Task: estimate the r2SCAN result for Y3AuAl3 in Cmcm.
Answer: current spin polarization (I<sub>maj</sub> − I<sub>min</sub>)/(I<sub>maj</sub> + I<sub>min</sub>) 0.00 %, lowest intraband plasma frequency over all polarization directions 2.28 eV, maximum directional plasma frequency ω<sub>p</sub>,max 2.73 eV, product of bulk resistivity and electron mean free path 24.0 10⁻¹⁶ Ω m², resistivity–mean free path product along the most favorable axis 20.3 10⁻¹⁶ Ω m² and ρλ figure of merit along the least favorable axis 29.8 10⁻¹⁶ Ω m²

Task: estimate the r2SCAN+rVV10 result for TlNb12Te16 in Cm.
Answer: density 7.63 g cm⁻³, energy above the convex hull of competing phases -1 meV per atom, E<sub>coh</sub> per atom 4.82 eV atom⁻¹ and density of states at the Fermi level 0.39 per eV per atom

Q: What does r2SCAN+D4 give for a (01-15)-oriented Sb<sub>8</sub>Se<sub>3</sub> surface in R-3m?
A: The specific surface energy is 0.43 J/m².

Task: estimate the r2SCAN+rVV10 result for InGeTe<sub>3</sub> in P-31m.
Answer: lowest optical phonon frequency at Γ 34 cm⁻¹, highest zone-centre phonon wavenumber with the longitudinal-optical (LO) correction 286 cm⁻¹ and maximum principal static relative permittivity 22.3